pristine C54 TiSi2(001), C atom (bonded to H and 2 C; 3.0 Å above the adsorbate-free surface's top heavy atom) of intact adsorbed pyridine, coverage = 0.64/nm2
functional: PBEsol ΔSCF on r2SCAN+rVV10 geometries
remark: not checked against measurements; the thin slab distorts; the surface is metastable, as it has a lower form
core-level C 1s binding-energy shift (relative to C bonded to H and 2 C in gaseous pyridine, 1.39 and 1.39 Å from its heavy neighbours, after adding the adsorbate-free surface's work function): -2.87 eV

alpha-Al2O3, O–C defect pair (O_i–C_Al), charge -3, atom: C with 2 O at 1.25 to 1.28 Å and 1 Al at 1.86 Å, part of the defect
functional: r2SCAN ΔSCF
remark: such values missed their lab check; less sure, as charge may have moved towards the hole
C 1s core-level binding energy shift relative to substitutional C on the Al site in charge state +1: -6.20 eV
final-state screening term in ΔE_B(C 1s) relative to C_Al(q = +1): 0.22 eV

bare Mo(110), C atom (bonded to 3 F and C; C-F 1.34 to 1.36 Å, C-C 1.51 Å) of intact adsorbed hexafluoroacetylacetone (enol), coverage 0.89 per nm²
functional: PBEsol ΔSCF on r2SCAN+rVV10 geometries
remark: not checked against measurements
core-level C 1s binding-energy shift (relative to C bonded to 3 F and C in gaseous Hhfac, 1.32, 1.34, 1.35 and 1.54 Å from its heavy neighbours, after adding the adsorbate-free surface's work function): -2.46 eV

adsorbate-free (111) surface of CoSi2 with Si/Co/Si as its top three atomic layers, C atom (in C3H5O; bonded to 3 H and C) of reacted EtCOOH (split into C3H5O (on Co and Si) and OH (on Si)), coverage = 0.91/nm2
functional: r2SCAN ΔSCF on r2SCAN+rVV10 geometries
remark: not checked against measurements; other products may be lower
C 1s core-level shift vs. C bonded to 3 H and C in gaseous propanoic acid (adsorbate-free surface work function added): -1.25 eV
initial-state part of the C 1s shift (relative to C bonded to 3 H and C in gaseous EtCOOH, after adding the adsorbate-free surface's work function): 0.80 eV
final-state (screening) part of the C 1s shift (relative to C bonded to 3 H and C in gaseous EtCOOH, after adding the adsorbate-free surface's work function): -2.05 eV

p(2×2)-O/Ir(111) (0.25 ML, fcc hollow), C atom (in C4H12NSi; bonded to 3 H and Si; one of 2 alike) of reacted SiMe3(NMe2) (split into C4H12NSi (on Ir and O) and CH3 (on O)), coverage = 0.98/nm2
functional: RPBE ΔSCF on r2SCAN+rVV10 geometries
remark: not checked against measurements; other products may be lower; the hole is probably overscreened in this small cell
C 1s core-level shift vs. C bound to 3 H and Si in gas-phase DMATMS after adding the work function of the adsorbate-free surface: 0.05 eV

adsorbate-free Ru (0001) facet, C atom (in C5H5; bonded to H and 2 C, and to 2 Ru of the surface) of the adsorbed product of the step RuCp2 → Ru(C5H5)* + C5H5*, coverage = 0.99/nm2
functional: r2SCAN ΔSCF on r2SCAN+rVV10 geometries
remark: not checked against measurements; the product may have lower forms
ΔBE(C 1s) vs. C bonded to H, 2 C and Ru in RuCp2(g) after adding Φ of the adsorbate-free surface: -0.54 eV
initial-state part of the C 1s shift (relative to C bonded to H, 2 C and Ru in gaseous RuCp2, after adding the adsorbate-free surface's work function): 2.06 eV
final-state (screening) part of the C 1s shift (relative to C bonded to H, 2 C and Ru in gaseous RuCp2, after adding the adsorbate-free surface's work function): -2.60 eV

bare AlN(10-10), C atom (bonded to H and 2 O, and to N of the surface) of intact adsorbed HCOOH, coverage 1.08 per nm²
functional: r2SCAN ΔSCF on r2SCAN+rVV10 geometries
remark: not checked against measurements; at best metastable, as a reacted form is lower
C 1s XPS chemical shift with respect to C bound to H and 2 O in gas-phase HCOOH: -3.10 eV
initial-state part of the C 1s shift (relative to C bonded to H and 2 O in gaseous HCOOH): -0.70 eV
final-state (screening) part of the C 1s shift (relative to C bonded to H and 2 O in gaseous HCOOH): -2.40 eV

hydroxylated monoclinic HfO2(-111), with 2.3 terminal OH and 2.3 bridging OH per nm², C atom (in C6H6N; bonded to N and 2 C) of the adsorbed product of the step OH* + aniline → NHPh* + H2O, coverage 0.76 per nm²
functional: r2SCAN ΔSCF on r2SCAN+rVV10 geometries
remark: not checked against measurements; the product may have lower forms
C 1s XPS chemical shift with respect to aniline in the gas phase (C bonded to N and 2 C): -0.90 eV
initial-state part of the C 1s shift (relative to C bonded to N and 2 C in gaseous aniline): 0.47 eV
final-state (screening) part of the C 1s shift (relative to C bonded to N and 2 C in gaseous aniline): -1.37 eV

clean RuAl(110), C atom (bonded to H, N and C, and to Al and Ru of the surface) of intact adsorbed pyridine, coverage = 1.00/nm2
functional: r2SCAN ΔSCF on r2SCAN+rVV10 geometries
remark: not checked against measurements
core-level C 1s binding-energy shift (relative to C bonded to H, N and C in gaseous pyridine, after adding the adsorbate-free surface's work function): -1.61 eV
initial-state part of the C 1s shift (relative to C bonded to H, N and C in gaseous pyridine, after adding the adsorbate-free surface's work function): 1.85 eV
final-state (screening) part of the C 1s shift (relative to C bonded to H, N and C in gaseous pyridine, after adding the adsorbate-free surface's work function): -3.46 eV

SiO2/4H-SiC structure with polar interfaces, C atom (bonded to 3 Si at 1.78 to 1.79 Å; 0.0 Å from the defect's centre; 0.8 Å into the 4H-SiC from the interface at the C face (000-1) of 4H-SiC) at a C dangling bond (backed by three Si) (charge -1; 0.8 Å into the 4H-SiC from the interface at the C face (000-1) of 4H-SiC) in a stack
functional: PBEsol ΔSCF on HSE06 geometries
remark: atoms' shifts narrowly missed their lab check; one small model of the interface
ΔE_B(C 1s) relative to the mean E_B inside the 4H-SiC without the defect: -2.04 eV
initial-state contribution to the C 1s core-level shift relative to the mean line position inside defect-free 4H-SiC: -2.01 eV
final-state term of ΔBE(C 1s) vs. avg. BE inside defect-free 4H-SiC: -0.03 eV

bare NiAl(110), C atom (bonded to N and 3 C) of intact adsorbed tBuNH2, coverage 1.08 per nm²
functional: r2SCAN ΔSCF on r2SCAN+rVV10 geometries
remark: not checked against measurements; the hole is probably overscreened in this small cell
core-level C 1s binding-energy shift (relative to C bonded to N and 3 C in gaseous tBuNH2, after adding the adsorbate-free surface's work function): 0.06 eV
final-state (screening) part of the C 1s shift (relative to C bonded to N and 3 C in gaseous tBuNH2, after adding the adsorbate-free surface's work function): -1.80 eV

bare hexagonal La2O3(0001), C atom (in C2H3O2; bonded to 3 H and C) of reacted acetic acid (split into C2H3O2 (on La) and H (on O)), coverage 0.83 per nm²
functional: PBEsol ΔSCF on r2SCAN+rVV10 geometries
remark: not checked against measurements; other products may be lower; a little less sure, as it converged slowly
ΔE_B(C 1s) relative to C coordinated by 3 H and one C in AcOH gas: -1.49 eV

hydroxylated w-ZnO(0001) with a bridging OH coverage of 5.6 nm⁻², C atom (bonded to 3 H and O) of intact adsorbed MeOH, coverage = 0.92/nm2
functional: HSE06 ΔSCF on r2SCAN+rVV10 geometries
remark: not checked against measurements; the slab has an unscreened polarization field; a bond of the surface opens
C 1s XPS chemical shift from C bound to 3 H and one O in gaseous methanol: -2.18 eV

4H-SiC, P–B defect pair (P_Si–B_Si), 4H polytype, charge 0, on the Si site with 4 C at 1.89 to 1.90 Å and the Si site with 4 C at 1.88 to 1.89 Å, atom: C with 1 P at 1.82 Å, 1 B at 1.84 Å and 2 Si at 1.91 Å, 1.8 Å from the defect
functional: PBEsol ΔSCF on r2SCAN geometries
remark: such values missed their lab check
C 1s binding energy shift with respect to the corresponding site in the pristine bulk: 0.51 eV
C 1s core-level binding energy shift relative to the average over C sites in the perfect crystal: 0.48 eV

Si(100)-(2×1) with one OH and one H coadsorbed on each dimer in a non-alternating arrangement along the row, C atom (in C4H8O; bonded to 3 H and C) of reacted butanal (inserted into a surface Si-Si bond), coverage = 0.85/nm2
functional: r2SCAN ΔSCF on r2SCAN+rVV10 geometries
remark: not checked against measurements; other products may be lower
core-level C 1s binding-energy shift (relative to C bonded to 3 H and C in gaseous butanal): -1.33 eV
initial-state part of the C 1s shift (relative to C bonded to 3 H and C in gaseous butanal): -0.12 eV
final-state (screening) part of the C 1s shift (relative to C bonded to 3 H and C in gaseous butanal): -1.21 eV

adsorbate-free Rh (111) facet, C atom (in C2H6In; bonded to 3 H and In; one of 2 alike) of the adsorbed product of the step InMe3 → InMe2* + Me*, coverage = 1.01/nm2
functional: PBEsol ΔSCF on r2SCAN+rVV10 geometries
remark: not checked against measurements; the product may have lower forms
C 1s XPS chemical shift vs. gas-phase In(CH3)3 (C bonded to 3 H and In) after adding the surface's pre-adsorption work function: -1.31 eV

adsorbate-free Co (0001) facet, C atom (bonded to O and Mo, and to 3 Co of the surface; one of 2 alike) of intact adsorbed Mo(CO)6, coverage = 1.19/nm2
functional: r2SCAN ΔSCF on r2SCAN+rVV10 geometries
remark: not checked against measurements; at best metastable, as a reacted form is lower
C 1s core-level shift (work function of the adsorbate-free surface added) with respect to C bound to O and Mo in gaseous molybdenum hexacarbonyl: -3.26 eV
initial-state part of the C 1s shift (relative to C bonded to O and Mo in gaseous hexacarbonylmolybdenum, after adding the adsorbate-free surface's work function): 0.01 eV
final-state (screening) part of the C 1s shift (relative to C bonded to O and Mo in gaseous hexacarbonylmolybdenum, after adding the adsorbate-free surface's work function): -3.27 eV

α-quartz SiO2, C–C defect pair (C_Si–C_O), charge 0, atom: C with 2 O at 1.33 to 1.34 Å and 1 C at 1.36 Å, part of the defect
functional: PBEsol ΔSCF on r2SCAN geometries
remark: such values missed their lab check
C 1s core-level binding energy shift relative to substitutional C on the Si site in charge state 0: -4.04 eV

bare TiN(100), C atom (bonded to 2 O and C) of intact adsorbed acetic acid, coverage 0.86 per nm²
functional: RPBE ΔSCF on r2SCAN+rVV10 geometries
remark: not checked against measurements
C 1s XPS chemical shift vs. C bonded to 2 O and C in AcOH vapor with the adsorbate-free substrate's work function added: -4.83 eV

beta-Ga2O3 in C2/m, No. 12, H–C defect pair (H_i–C_O), charge +1, on the O site with 3 Ga at 1.84 to 1.94 Å, atom: C with 1 O at 1.61 Å and 3 Ga at 1.93 to 1.98 Å, part of the defect
functional: r2SCAN ΔSCF
remark: such values missed their lab check; less sure, as charge may have moved towards the hole
C 1s BE shift referenced to the C_i defect with charge +4: -7.88 eV
core-hole screening contribution to the C 1s binding-energy shift with respect to the carbon interstitial with charge +4: -0.90 eV

bare W(110), C atom (bonded to H and 2 C, and to 2 W of the surface; C-C 1.46 to 1.47 Å, C-surface W 2.43 to 2.45 Å; one of 2 alike) of intact adsorbed PhSH, coverage 0.88 per nm²
functional: PBEsol ΔSCF on r2SCAN+rVV10 geometries
remark: not checked against measurements; at best metastable, as a reacted form is lower
core-level C 1s binding-energy shift (relative to C bonded to H and 2 C in gaseous PhSH, 1.39 and 1.40 Å from its heavy neighbours, after adding the adsorbate-free surface's work function): -0.56 eV

amorphous InGaZnO4 with 6.9 OH groups/nm², C atom (bonded to 2 H, O and C) of intact adsorbed EtOH, coverage = 0.86/nm2
functional: HSE06 ΔSCF on r2SCAN+rVV10 geometries
remark: not checked against measurements; one small patch, and a learned potential made the glass; the surface is metastable, as it has a lower form
core-level C 1s binding-energy shift (relative to C bonded to 2 H, O and C in gaseous EtOH): -1.15 eV

unpassivated germanium (100) in the p(2×2) tilted-dimer structure, C atom (bonded to O and 2 C, and to Ge of the surface) of intact adsorbed acetylacetone (enol), coverage = 0.78/nm2
functional: HSE06 ΔSCF on r2SCAN+rVV10 geometries
remark: not checked against measurements
C 1s core-level shift relative to C bonded to O and 2 C in gas-phase Hacac (heavy-atom neighbors at 1.31, 1.38 and 1.49 Å): -2.71 eV

hydroxylated (111) surface of bixbyite-type In2O3 with a bridging OH coverage of 3.4 nm⁻², C atom (in CH3O3S; bonded to 3 H and S) of the adsorbed product of the step OH* + MeSO3H → O3SMe* + H2O, coverage = 0.56/nm2
functional: HSE06 ΔSCF on r2SCAN+rVV10 geometries
remark: not checked against measurements; the product may have lower forms
C 1s BE shift relative to C coordinated to 3 H and one S in methanesulfonic acid (MSA) vapor: -1.28 eV

Si3N4(0001) (β phase, NH2: 6.0 nm⁻², NH: 6.0 nm⁻²), C atom (in C6H19HfN4; bonded to 2 H, N and C; one of 2 alike) of the adsorbed product of the step N-Hf(NEtMe)3* + N2H4 → N-Hf(NEtMe)2(NHNH2)* + HNEtMe (earlier: Hf(NEtMe)4 binds at N-H and loses NEtMe as HNEtMe), coverage = 0.67/nm2
functional: PBEsol ΔSCF on r2SCAN+rVV10 geometries
remark: not checked against measurements; the product may have lower forms
C 1s BE shift from C with 2 H, N and C as bonded neighbors in TEMAH vapor: -1.45 eV

bare NiSi(010), in the setting Pnma, whose b is the shortest axis, C atom (in C2H5; bonded to 2 H and C, and to Si of the surface) of reacted ZnEt2 (split into C2H5Zn (on Ni and Si) and C2H5 (on Si)), coverage 0.44 per nm²
functional: r2SCAN ΔSCF on r2SCAN+rVV10 geometries
remark: not checked against measurements; the thin slab distorts; the surface is metastable, as it has a lower form; other products may be lower
core-level C 1s binding-energy shift (relative to C bonded to 2 H, C and Zn in gaseous ZnEt2, after adding the adsorbate-free surface's work function): -1.09 eV
initial-state part of the C 1s shift (relative to C bonded to 2 H, C and Zn in gaseous ZnEt2, after adding the adsorbate-free surface's work function): 1.07 eV
final-state (screening) part of the C 1s shift (relative to C bonded to 2 H, C and Zn in gaseous ZnEt2, after adding the adsorbate-free surface's work function): -2.16 eV

adsorbate-free Cu (111) facet, C atom (in C5H5; bonded to H and 2 C, and to Cu of the surface; one of 4 alike) of reacted MgCp2 (split into C5H5Mg (on Cu) and C5H5 (on Cu)), coverage = 1.14/nm2
functional: RPBE ΔSCF on r2SCAN+rVV10 geometries
remark: not checked against measurements; other products may be lower
core-level C 1s binding-energy shift (relative to C bonded to H, 2 C and Mg in gaseous MgCp2, after adding the adsorbate-free surface's work function): -1.19 eV

Si0.5Ge0.5(100)-(2×1):H with one H per dimer atom, C atom (in C2H5O; bonded to 2 H, O and C) of reacted MeCHO (turned into C2H5O (with H from the slab, on Si)), coverage = 0.82/nm2
functional: PBEsol ΔSCF on r2SCAN+rVV10 geometries
remark: not checked against measurements; one random arrangement of the alloy; other products may be lower
core-level C 1s binding-energy shift (relative to C bonded to H, O and C in gaseous MeCHO): -3.22 eV

adsorbate-free Al (111) facet, C atom (in C2H6N; bonded to 3 H and N; one of 2 alike) of the adsorbed product of the step SiMe3(NMe2) → SiMe3* + NMe2*, coverage = 0.91/nm2
functional: r2SCAN ΔSCF on r2SCAN+rVV10 geometries
remark: not checked against measurements; the product may have lower forms
C 1s core-level shift vs. C bound to 3 H and N in gas-phase DMATMS after adding the work function of the adsorbate-free surface: -1.80 eV
C 1s core-level shift in the initial-state approximation, referenced to C bonded to 3 H and N in gaseous Me3SiNMe2 and vacuum-aligned by adding the adsorbate-free surface's work function: 0.34 eV
final-state contribution to the C 1s core-level shift relative to C bonded to 3 H and N in gas-phase SiMe3(NMe2) (work function of the adsorbate-free surface added): -2.14 eV